When Ba2V3O9 [P21] is calculated with PBEsol+U, the elastic constant (C44) is 31.4 GPa, the elastic constant (C55) is 33.9 GPa, the elastic constant (C66) is 34.5 GPa, the elastic constant (C15) is 0.1 GPa, the elastic constant (C25) is -3.0 GPa and the elastic constant (C35) is -4.0 GPa.
We ran r²SCAN on NaZnSiO₃(OH) [#19] and found that its elastic constant (C11) is 127 GPa, its elastic constant (C12) is 42.5 GPa, its elastic constant (C13) is 46.7 GPa, its elastic constant (C22) is 120 GPa, its elastic constant (C23) is 55.7 GPa and its elastic constant (C33) is 120 GPa.
We ran r²SCAN on K₂ZnSi₂O₆ [#20] and found that its elastic constant (C11) is 58.5 GPa, its elastic constant (C12) is 35.9 GPa, its elastic constant (C13) is 39.2 GPa, its elastic constant (C22) is 111 GPa, its elastic constant (C23) is 39.4 GPa and its elastic constant (C33) is 151 GPa.
We ran r²SCAN on SrAg₂GeSe₂S₂ [#5] and found that its elastic constant (C44) is 16.3 GPa, its elastic constant (C55) is 19.7 GPa, its elastic constant (C66) is 18.7 GPa, its elastic constant (C15) is -12.5 GPa, its elastic constant (C25) is -5.0 GPa and its elastic constant (C35) is -11.9 GPa.
When Au3TaTe4 [P-43m] is calculated with r2SCAN+rVV10 and r2SCAN, the elastic constant (C11) is 57.0 GPa, the elastic constant (C12) is 20.1 GPa and the elastic constant (C44) is 17.2 GPa.
When GaAl₄P₅ [#44] is calculated with r²SCAN, the elastic constant (C44) is 67.7 GPa, the elastic constant (C55) is 67.7 GPa and the elastic constant (C66) is 36.2 GPa.
We ran r²SCAN on Sr₂ZnZrS₅ [#36] and found that its elastic constant (C11) is 127 GPa, its elastic constant (C12) is 29.2 GPa, its elastic constant (C13) is 29.8 GPa, its elastic constant (C22) is 79.8 GPa, its elastic constant (C23) is 40.3 GPa and its elastic constant (C33) is 71.5 GPa.
We ran r2SCAN+rVV10 and r2SCAN on ZnGa₂Te₂Se₂ [#5] and found that its elastic constant (C44) is 35.0 GPa, its elastic constant (C55) is 16.5 GPa, its elastic constant (C66) is 32.8 GPa, its elastic constant (C15) is -1.6 GPa, its elastic constant (C25) is -0.1 GPa and its elastic constant (C35) is -0.1 GPa.
When calcium silicon nitride [#122] is calculated with r²SCAN, the elastic constant (C11) is 358 GPa, the elastic constant (C12) is 71.1 GPa, the elastic constant (C13) is 115 GPa, the elastic constant (C33) is 145 GPa, the elastic constant (C44) is 119 GPa and the elastic constant (C66) is 53.4 GPa.
We ran r²SCAN on Ca7H12Cl2 [P-6] and found that its elastic constant (C11) is 96.3 GPa, its elastic constant (C12) is 25.3 GPa, its elastic constant (C13) is 24.0 GPa, its elastic constant (C33) is 104 GPa and its elastic constant (C44) is 38.2 GPa.
We ran r²SCAN on CdBeSe₂ [#31] and found that its elastic constant (C44) is 38.9 GPa, its elastic constant (C55) is 35.4 GPa and its elastic constant (C66) is 17.2 GPa.
When Sm₃CuSnS₇ [#173] is calculated with r²SCAN, the elastic constant (C11) is 114 GPa, the elastic constant (C12) is 38.0 GPa, the elastic constant (C13) is 50.2 GPa, the elastic constant (C33) is 63.0 GPa and the elastic constant (C44) is 33.1 GPa.
We ran r²SCAN on ZnIn₂SnO₆ [#146] and found that its elastic constant (C11) is 293 GPa, its elastic constant (C12) is 153 GPa, its elastic constant (C13) is 105 GPa, its elastic constant (C33) is 221 GPa, its elastic constant (C44) is 54.0 GPa and its elastic constant (C14) is 15.6 GPa.
We ran r2SCAN+rVV10 and r2SCAN on CdInPSe [#160] and found that its elastic constant (C11) is 99.1 GPa, its elastic constant (C12) is 44.6 GPa, its elastic constant (C13) is 40.3 GPa, its elastic constant (C33) is 109 GPa, its elastic constant (C44) is 19.6 GPa and its elastic constant (C14) is -8.5 GPa.
We ran r²SCAN on YZrO3 [C2] and found that its elastic constant (C44) is 74.4 GPa, its elastic constant (C55) is 85.2 GPa, its elastic constant (C66) is 83.2 GPa, its elastic constant (C15) is 2.0 GPa, its elastic constant (C25) is 1.8 GPa and its elastic constant (C35) is 0.4 GPa.
We ran r2SCAN+rVV10 and r2SCAN on BaAu₂GeSe₂S₂ [#5] and found that its elastic constant (C11) is 43.5 GPa, its elastic constant (C12) is 28.5 GPa, its elastic constant (C13) is 28.4 GPa, its elastic constant (C22) is 82.7 GPa, its elastic constant (C23) is 26.6 GPa and its elastic constant (C33) is 37.2 GPa.